First-principles data

| compound | space group | method | remark | formation energy [eV/atom] |
|---|---|---|---|---|
| Cu2CdSiSe2Te2 | C2 | DFT (LDA) | doubtful: it includes the strain energy of another functional's geometry | -0.2 |
| orthorhombic Ag3PS4 | #31 | r²SCAN+D4 | - | -0.3 |
| CsRb2LiF4 | Imm2 | DFT-PBEsol | - | -2.6 |
| cubic ZnAu3 | #221 | DFT-PBEsol | - | -0.1 |
| tetragonal CsRbK2S2 | #99 | r²SCAN+D3(BJ) | - | -1.3 |
| tetragonal MoSn2 | #140 | PET-OMat-S (machine-learned potential) | - | 0.0 |
| Ta2NbAl9 | Fmmm | MACE-MPA-0 (machine-learned potential) | - | -0.4 |
| orthorhombic TiAuZnGa | #47 | DFT-PBEsol | - | -0.4 |
| RuIrNi2Si8 | P4/mmm | BLYP | - | -0.2 |
| orthorhombic CdHg3Se2Te2 | #35 | DFT (LDA) | doubtful: it includes the strain energy of another functional's geometry | -0.2 |
| tetragonal BaMg4Ga2Si | #123 | DFT (LDA) | - | -0.3 |
| orthorhombic Mg3HgS4 | #65 | PET-OMat-S (machine-learned potential) | - | -1.0 |